Simulation summary

Formula, Space group, System, Method, Remark, Result
Zr in place of one Sc atom 2.6 Å below the Al/Sc-terminated Al3Sc(111) surface, -, -, RPBE on rescaled rev-vdW-DF2 geometries, the same calculation in rev-vdW-DF2 missed its lab check on pure metals, substitution energy of Zr for Sc relative to bulk Zr and bulk Sc -0.25 eV; segregation energy relative to the equivalent site 4.9 Å below the surface (negative if this site is favored) -0.01 eV
α-cristobalite SiO2(101) with a surface fluorine density of 4.9 nm⁻², -, "etch step (*O)SiF3 + CF2(g) → SiF3-CF2-*O (CF2 inserting into the Si-O back bond; once the site has reacted with 2 HF), 1.63 nm² cell", transition-state theory on HSE06-D3(BJ)//r2SCAN+rVV10 with a ωB97M-V cluster correction, r2SCAN+rVV10 missed its lab check on barriers, "log₁₀[r(1 Torr, 25 °C)/s⁻¹] for reaction from the gas phase (r per free site) -13.7; log₁₀[r(1 Torr, 250 °C)/s⁻¹] for reaction from the gas phase (r per free site) -7.7; log₁₀[r(1 Torr, 600 °C)/s⁻¹] for reaction from the gas phase (r per free site) -4.3; log base 10 of the per-second reaction rate constant of the adsorbed species at 25 °C -9.4; log base 10 of the per-second reaction rate constant of the adsorbed species at 250 °C -0.8; log base 10 of the per-second reaction rate constant of the adsorbed species at 600 °C 3.8"
gas-phase reaction TaF2(OH)3 → TaF(OH)3 + F, -, -, PBE0-D3(BJ), -, d(Ta-F) to the leaving ligand in the reactant 1.918 Å; total Wiberg-Mayer bond index to the leaving ligand 0.70; relaxed bond stiffness (inverse compliance) of the bond being cleaved 341 N/m; net Bader charge on the leaving group in the reactant -0.73 e; unrelaxed electronic dissociation energy 696 kJ/mol
gas-phase reaction TaF5 → TaF4 + F, -, -, a collision-limit estimate on CCSD(T)//PBE0-D3(BJ) with Lindemann falloff, not checked against measurements, "log10 of an upper bound on the rate constant in s⁻¹ at 300 °C, in 100 Pa of N2 -35.4"
the reaction Rh(cyclo[C(CH2)CHCHCHCH])(chd)* → Rh(chd)* + cyclo[C(CH2)CHCHCHCH]* on Rh(211), -, "chd: 1,3-cyclohexadiene", harmonic transition-state theory on rev-vdW-DF2, "this method missed its lab check on barriers; a bond is so stretched that an adsorbate may be little more than its pieces; no saddle, as the path falls straight to the products", log10 of the rate constant of the forward reaction in s⁻¹ at 200 °C 11.4; log10 of the rate constant of the forward reaction in s⁻¹ at 300 °C 11.6; log10 of the rate constant of the forward reaction in s⁻¹ at 400 °C 11.8
"near-interface trivalent silicon (two N back bonds, one O back bond), Si4O5N2 on Si(001)", -, "4.1 Å into the amorphous Si4O5N2 from interface 1, total charge 0, reaction: Si-H + HF → Si-F + H2", HSE06 + transition-state theory with a kT/h prefactor, "one path at one site in one model; an end point may not be fully relaxed; more than one step, with one saddle converged; the path dips below its end; the products have a lower arrangement; not checked against measurements", log10 of the ZPE-corrected reverse rate constant in s⁻¹ at 125 °C -11.3; log10 of the ZPE-corrected reverse rate constant in s⁻¹ at 400 °C -1.2
bare Mo(110), -, "reaction AlMe3 → AlMe2* + Me* (AlMe3 = trimethylaluminium), 1.12 nm² cell", rev-vdW-DF2//r2SCAN+rVV10, not checked against measurements, reaction energy from the separated reactants to the adsorbed products -2.39 eV
amorphous form of InGaZnO4, -, "O atom (bonded to 3 In and 1 Zn; 3.36 Å from the defect) at an O vacancy (charge +2; the missing O was bonded to 1 In and 2 Ga; nearest metals In at 2.1 Å, Ga at 2.6 Å, Ga at 2.7 Å, Ga at 2.8 Å and Zn at 3.0 Å)", r2SCAN, "not checked against measurements; a learned potential made the glass; includes a lasting rearrangement of the glass; without the cell's charged background, about 0.2 eV higher per unit of positive charge; with the core hole its sign may differ", O 1s XPS binding energy shift (initial-state approximation) referenced to the mean of all O sites in the defect-free film 0.15 eV; initial-state chemical shift of the O 1s XPS binding energy from the same atom's defect-free value -0.11 eV
formation of MoO2Cl2* and NH* from MoO2(NH)Cl2* on the Mo/N-terminated (001) facet of β-phase Mo2N, -, -, harmonic transition-state theory on RPBE//rev-vdW-DF2, -, "log10 of the rate constant of the forward reaction in s⁻¹ at 200 °C -4.6; log10 of the rate constant of the forward reaction in s⁻¹ at 300 °C -1.5; log10 of the rate constant of the forward reaction in s⁻¹ at 400 °C 0.6; 300 °C reverse rate constant per site at unit coverages, log10(k/s⁻¹) -10.5"
CuAl2, I4/mcm, "He trapped at a vacancy of Cu, He next to 10 Al and 3 Cu, one Al atom moved from its own site to a site of Cu, including the vacancy's formation, He taken from He gas, removed Cu referred to the pure element", r2SCAN+rVV10 on rescaled r2SCAN geometries, not checked against measurements, solution energy without ZPE correction 2.89 eV; dissolution energy with r2SCAN zero-point correction 2.95 eV
gas-phase reaction TiCp2Cl2 + H2O → TiCpCl2(OH) + CpH, -, -, PBE0-D3(BJ), not checked against measurements; the barrier from the reactants' complex may be much higher, "one-step enthalpic barrier at 298 K, measured from the isolated reactants 85.1 kJ/mol; activation entropy at 298 K and 1 bar for a single step, relative to separated reactants -141 J/(mol K)"
AlCl_ads → Al_ads + Cl_ads on the (0001) surface of cobalt, -, -, harmonic transition-state theory on rev-vdW-DF2, this method missed its lab check on barriers, "log10 of the rate constant of the forward reaction in s⁻¹ at 200 °C 5.0; log10 of the rate constant of the forward reaction in s⁻¹ at 300 °C 6.3; log10 of the rate constant of the forward reaction in s⁻¹ at 400 °C 7.2; 300 °C reverse rate constant per site at unit coverages, log10(k/s⁻¹) 10.7; log10 of the reaction probability per incident gas molecule at 300 °C 0.0"
non-crystalline HfO2 with 6.7 F atoms per square nanometre, -, "etch step *HfF4 + *O + HF(g) + H2O(g) → *HfF4-F + *O-H + H2O(g) (HF splitting its H-F bond over HfF4 and O, with H2O as the proton's relay), at a site where one Hf atom starts bonded to O at 1.96, O at 2.03, O at 2.03, F at 2.16, F at 2.18, F at 2.25, F at 2.43 Å, 1.19 nm² cell", r2SCAN+rVV10, "not checked against measurements; one patch of a glass that a learned potential made; one site of one small amorphous model; the surface is metastable, as it has a lower form", "total adsorption energy of both molecules before reaction, negative if bound -2.09 eV"
wurtzite ZnO doped with 8.33% Ca on the cation sites, -, "(0001) film at +1% biaxial strain, one quasi-random Zn44Ca4O48 cell, single domain", LDA, not checked against measurements, "piezoelectric coefficient e33 1.66 C/m²; piezoelectric coefficient e31 -0.60 C/m²; piezoelectric coefficient e15 -0.46 C/m²; e31,f -1.67 C/m²"
amorphous indium-zinc oxide (1:1 In:Zn), -, "O atom (neighbours Zn at 1.85 Å (which has 3 O), In at 2.09 Å (5 O), Zn at 2.10 Å (4 O), Zn at 2.22 Å (4 O); 2.76 Å from the defect) at an O vacancy (charge 0; the missing O was bonded to 2 In and 3 Zn; nearest metals Zn at 1.7 Å, In at 2.0 Å, Zn at 2.2 Å, Zn at 2.6 Å and In at 2.6 Å)", LAK on r2SCAN geometries, such values missed their lab check; a learned potential made the glass, ¹⁷O QCC (C_Q) -1.08 MHz; EFG asymmetry parameter η 0.65
gaseous BMeF2, -, name: difluoro(methyl)borane, CCSD(T)//ωB97X-D3(BJ), a structure keeps a stray imaginary mode, ionization energy (adiabatic) 11.80 eV